Calculated properties

Crystal & Symmetry & System & Theory & Remark & Result \\
\hline
diffusion of the pair of substitutional Cl and a vacancy on N sites along the (10-12) twin boundary in WC-type TaN & - & - & DFT (PBEsol) & not checked against measurements & diffusion barrier along [1-210] 3.47 eV; diffusion barrier along [10-1-1] 5.16 eV \\
ZrSi₂ & Cmcm & vacancy-mediated migration of indium, replacing Si, paired with a vacancy on the Si sublattice, axis lengths c < a < b & optB86b-vdW on r2SCAN geometries & not checked against measurements & E_b(solute–vacancy), with E_b > 0 for attraction -0.07 eV \\
hexagonal La2O3 & P-3m1 & Hf on La's site next to a vacancy of La, charge -3, spin 1/2, about C1 symmetry, nucleus: Hf with 5 O at 1.99 to 2.13 Å, part of the defect, 4.05 Å from the atom with the most spin & HSE06 hybrid DFT & not fully relaxed; probably depends on the cell's size & Voronoi spin population of the atom 0.011 electrons; PAW-sphere s spin population of the atom 0.001 electrons; atomic d spin population ρ_d (PAW sphere) 0.009 electrons \\
clean Cu(111) surface & - & Cl atom (in Cl3W; bonded to W; one of 3 alike) of the adsorbed product of the step WCl4* → WCl3* + Cl* (earlier: WCl5 dissociates at its bond to Cl), adsorbed at an areal density of 1.14/nm² & r2SCAN+rVV10 & the product may have lower forms & Cl-W bond distance 2.26 angstrom; vertical position with respect to the top non-H surface atom prior to adsorption 2.9 angstrom \\
[Zn(C₁₀H₁₂N₂O₈)(OH)]³⁻ anion in water & - & octahedral, singlet, ligand bound by 2 amine N and 3 carboxyl O; ligand, in any protonation state: ethylenediaminetetraacetate & B3LYP-D4/C-PCM with 12 explicit outer waters & - & d_av(Zn–O_carboxyl) 2.139 angstrom; mean coordination bond length ⟨Zn–N(amine)⟩ 2.265 angstrom; mean Zn–O(hydroxo) distance 1.987 angstrom; number of solute–H···OH₂ hydrogen bonds to the outer waters 1; number of hydrogen bonds accepted from outer-sphere water molecules 11 \\
*C₂H₅ → *C₂H₄ + *H on Ni₂Al₃(10-11) (Al-terminated) & - & - & harmonic transition-state theory on r2SCAN+rVV10//rev-vdW-DF2 & the same calculation in rev-vdW-DF2 missed its lab check on barriers & log10 of the forward rate constant in s⁻¹ at 200 °C -0.2; log10 of the forward rate constant in s⁻¹ at 300 °C 2.1; log10 of the forward rate constant in s⁻¹ at 400 °C 3.7; 300 °C reverse rate constant per site at unit coverages, log10(k/s⁻¹) 0.0 \\
diffusion of the pair of substitutional C and a vacancy on Si sites in bulk fluorite NiSi2 & - & - & DFT (PBEsol) & not checked against measurements; the defect's lowest form includes an antisite, and might come apart & migration energy (E_m) 1.44 eV \\
zinc-blende SiGe & - & defect pair of phosphorus on the germanium site and oxygen at an interstitial site, an ordered alloy, charge +1, Cs symmetry, local vibrational mode: the highest of 7, mainly a stretch of Si-O & PBEsol at r2SCAN's lattice & - & harmonic mode frequency ω (64-site supercell, Brillouin zone sampled at one point) 983 cm-1 \\